[r²SCAN+rVV10] aniline adsorbed on bare monoclinic HfO2(-111), non-dissociative adsorption, θ = 0.76 nm⁻²: ΔE_ads (negative means binding) = -1.79 eV
[RPBE-D3//r²SCAN+rVV10] TeEt2 adsorbed on hydroxylated α-Al2O3(0001), with 15.3 bridging OH per nm², non-dissociative adsorption, θ = 0.73 nm⁻² (remark: not checked against measurements): ΔE_ads (negative means binding) = -0.75 eV